Calculated properties

According to rSCAN, Ga3AlP4 [Amm2] (at 3 GPa) has a computed smallest direct gap of 1.905 eV. At the PBE level, a 2D slab of PtS₂ (in the unit cell of PtSe₂) shows a mean distance to the nearest neighbour of 2.442 Å, a height between the outermost atoms of 2.273 Å and a mean distance from the S site to its 3 nearest neighbours of 2.442 Å. According to r²SCAN, Cd₃Mg₃O₈Zn₂ [Pmm2, orthorhombic] (ε_biax = -3% in the (001) plane) has a longest distance from Mg to its first shell of neighbours of 2.214 Å and a strain normal to the (001) plane of 2.692 %. According to r2SCAN+rVV10, B₂O₃ [R3̄c, rhombohedral] has a lattice constant a of 4.360 Å, a density of 2.409 g/cm³, a mean distance to the nearest neighbour of 1.368 Å, a shortest distance from B to its first shell of neighbours of 1.368 Å and a longest distance from B to its first shell of neighbours of 1.368 Å. In the lab, B2O3 (amorphous) shows a density of 1.84 g/cm³ (293 K).